First-principles data

[r²SCAN] ScRu4ZnGa2 [P4/mmm, no. 123]: TC = 177 K
[r2SCAN+rVV10 shifted to the HSE06 gap] Cs2CuCdBr6 [I4/mmm]: coefficient of direct absorption for 589 nm light = 5.2 per μm
[r2SCAN+SOC] In4Sb2S9 [P-3c1, no. 165], valence-band holes (remark: The undoped crystal's own electrons and holes change the coefficient by 10 μV/K or more up to 10¹⁸ per cm³ at 900 K, and the second set's often at heavier doping and lower temperature too. Those values hang on the gap, and on giving electrons and holes the same relaxation time. r2SCAN usually makes a gap too narrow. HSE06 gives these bands a gap of 1.43 eV): max. power factor/τ (T = 300 K) = 21 ×10¹⁰ W/(m K² s), max. power factor/τ (T = 600 K) = 26 ×10¹⁰ W/(m K² s), max. power factor/τ (T = 900 K) = 26 ×10¹⁰ W/(m K² s)
[r2SCAN+rVV10 with HSE06 band edges] P-62m Pd2Ge(10-10) on P63mc ZnO(10-10) (remark: this method failed a lab check: a barrier's change between two metals on one substrate): ΦBn = 0.22 eV, ΦBp = 2.30 eV